gas-phase dissociative ionization e⁻ + PH2(iPr) → PH2⁺ + iPr + 2 e⁻
functional: CCSD(T)//ωB97X-D3(BJ)
remark: not checked against measurements
thermodynamic energy threshold E_thr at 0 K: 12.63 eV

gas-phase reaction e + ReOCl → ReCl + O⁺ + 2e
functional: r²SCAN-D4//ωB97X-D3(BJ)
remark: not checked against measurements; a ground state's spin is unsure
thermodynamic energy threshold E_thr at 0 K: 20.81 eV

gas-phase dissociative ionization e⁻ + InCl2(Me-amd) → InCl(Me-amd) + Cl⁺ + 2 e⁻, Me-amd: N,N'-dimethylacetamidinato
functional: r²SCAN-D4//ωB97X-D3(BJ)
remark: not checked against measurements
thermodynamic energy threshold E_thr at 0 K: 17.00 eV

gas-phase dissociative ionization e⁻ + SiMeBr2 → SiBr2 + CH3⁺ + 2 e⁻
functional: ωB97M-V//ωB97X-D3(BJ)
remark: not checked against measurements
thermodynamic energy threshold E_thr at 0 K: 11.68 eV

the gas-phase dissociative ionization e⁻ + SO2Br → SOBr⁺ + O + 2 e⁻
functional: PBE0-D3(BJ)//ωB97X-D3(BJ)
remark: not checked against measurements
thermodynamic energy threshold E_thr at 0 K: 13.20 eV

polar dissociation of an isolated AlH2(CF3) molecule to AlH2⁺ and CF3⁻ by electron impact
functional: B2GP-PLYP-D3(BJ)//ωB97X-D3(BJ)
remark: not checked against measurements
thermodynamic energy threshold E_thr at 0 K: 8.74 eV

gas-phase dissociative ionization e⁻ + Ta(NtBu)H3 → TaH3⁺ + NtBu + 2 e⁻
functional: r²SCAN-D4//ωB97X-D3(BJ)
remark: not checked against measurements
thermodynamic energy threshold E_thr at 0 K: 14.31 eV

the gas-phase dissociative electron attachment e⁻ + SiF3Cl → SiF2Cl + F⁻
functional: PBE0-D3(BJ)//ωB97X-D3(BJ)
remark: not checked against measurements
thermodynamic energy threshold E_thr at 0 K: 3.40 eV

the gas-phase ion-pair formation e⁻ + IrHF → IrF⁺ + H⁻ + e⁻
functional: B2GP-PLYP-D3(BJ)//ωB97X-D3(BJ)
remark: not checked against measurements; a ground state's spin is unsure
thermodynamic energy threshold E_thr at 0 K: 11.74 eV

the gas-phase dissociative electron attachment e⁻ + SnI3 → SnI2 + I⁻
functional: B2GP-PLYP-D3(BJ)//ωB97X-D3(BJ)
remark: not checked against measurements
thermodynamic energy threshold E_thr at 0 K: -1.88 eV

ionizing collision of an electron with a free LaCl molecule yielding La + Cl⁺ + 2e
functional: B2GP-PLYP-D3(BJ)//ωB97X-D3(BJ)
remark: not checked against measurements; includes a large, rough spin-orbit shift; a ground state's spin is unsure; spin-contaminated; an atom's spin-orbit lowering may be too small
thermodynamic energy threshold E_thr at 0 K: 18.05 eV

gas-phase ion-pair formation e⁻ + ZnEt(NMe2) → Zn(NMe2)⁻ + C2H5⁺ + e⁻
functional: PBE0-D3(BJ)//ωB97X-D3(BJ)
remark: not checked against measurements
thermodynamic energy threshold E_thr at 0 K: 9.66 eV

dissociative electron capture by gaseous Pt(CO)2(OH2) to form the Pt(CO)(OH2)⁻ anion and neutral CO
functional: CCSD(T)//ωB97X-D3(BJ)
remark: not checked against measurements
thermodynamic energy threshold E_thr at 0 K: 0.21 eV

gas-phase dissociative electron attachment e⁻ + SiH3(OPh) → SiH2(OPh) + H⁻
functional: CCSD(T)//ωB97X-D3(BJ)
remark: not checked against measurements
thermodynamic energy threshold E_thr at 0 K: 3.23 eV

the gas-phase ion-pair formation e⁻ + BH → B⁺ + H⁻ + e⁻
functional: PBE0-D3(BJ)//ωB97X-D3(BJ)
remark: not checked against measurements
thermodynamic energy threshold E_thr at 0 K: 11.41 eV

dissociative electron capture by gaseous FeI2(CO)4 to form the FeI2(CO)3⁻ anion and neutral CO
functional: r²SCAN-D4//ωB97X-D3(BJ)
remark: not checked against measurements
thermodynamic energy threshold E_thr at 0 K: -2.19 eV